RPA, on RPBE's structures gives a (0001) slab of ThPd3 [P63/mmc] an adsorption energy of H in the RPA of -0.59 eV, an adsorption energy of CO in the RPA of -0.60 eV and an adsorption energy of H less that of CO in the RPA of 0.01 eV.
RPA, on RPBE's structures predicts that a (110) slab of Pd2Cd3In2 [Ibam] (sites: 1) (remark: relaxed again to a volume 8% larger than its try's) has an adsorption energy of H in the RPA of 0.25 eV, an adsorption energy of CO in the RPA of -0.50 eV and an adsorption energy of H less that of CO in the RPA of 0.75 eV.
RPA, on RPBE's structures gives a (001) slab of Pt2Ge [I4/mmm] (sites: 2) an adsorption energy of H in the RPA of -0.49 eV, an adsorption energy of CO in the RPA of -0.76 eV and an adsorption energy of H less that of CO in the RPA of 0.27 eV.
RPA, on RPBE's structures predicts that a (110) slab of CsCl-type RhGa (sites: 2) has an adsorption energy of H in the RPA of -0.19 eV.
RPA, on RPBE's structures gives a (010) slab of Na4CaMgPd4 [Cmmm] (sites: 2) an adsorption energy of H in the RPA of -0.13 eV, an adsorption energy of CO in the RPA of 0.00 eV and an adsorption energy of H less that of CO in the RPA of -0.14 eV.
RPA, on RPBE's structures gives a (001) slab of Ti2GeSi3 [Pmma] (sites: 1) an adsorption energy of H in the RPA of 0.10 eV, an adsorption energy of CO in the RPA of -0.55 eV and an adsorption energy of H less that of CO in the RPA of 0.66 eV.
RPA, on RPBE's structures predicts that a (100) slab of rock-salt manganese mononitride (sites: 1) has an adsorption energy of H in the RPA of 0.01 eV, an adsorption energy of S in the RPA of 0.80 eV and an adsorption energy of H less that of S in the RPA of -0.79 eV.
RPA, on RPBE's structures gives a (10-10) slab of PtIn [P63/mmc] (sites: 1) an adsorption energy of H in the RPA of -0.39 eV, an adsorption energy of S in the RPA of -0.42 eV and an adsorption energy of H less that of S in the RPA of 0.03 eV.